Computed values

DFT (PBE) gives the (010) Ni₂GeSi surface (P2₁/m) (5.1 Å film) a density of electronic states g(E) within roughly 0.2 eV on either side of the Fermi level of 0.538 states/eV per atom.